First-principles data

[DFT-r2SCAN] an O vacancy near the interface of amorphous Al2O3 on bixbyite In2O3(001), 7.2 Å into the bixbyite In2O3 from interface 2, at a site bonded to 4 In (remark: one site in one model; shallow levels aren't counted): stable defect charge q over the entire band gap of bixbyite-type In2O3 = 2 e